Simulation summary

At the r²SCAN level, Tb4ZrAl15 (R-3m) shows a ħω_p (r²SCAN) of 3.81 eV, an electrical resistivity of a square nanowire 8 nm wide at 300 K (r2SCAN) of 43.4 micro-ohm cm, a r2SCAN electron-phonon resistivity at 77 K in the Ziman approximation of 2.69 micro-ohm cm, a Drude mean free time of electrons at 300 K from the r2SCAN functional of 15.2 fs, a phonon-limited (1/ρ)(dρ/dT) at T = 300 K from r2SCAN of 0.382 % per K and a resistivity anisotropy ρ_max/ρ_min of 1.13.

According to phonons alone in r²SCAN, at 300 K, AlYLiB₆ (No. 51) (spin-orbit: if heavy) has a phonon-limited electrical resistivity at 300 K of 10.75 micro-ohm cm and an electron λ_mfp (300 K, r2SCAN, any SOC correction applied) of 22.1 nm.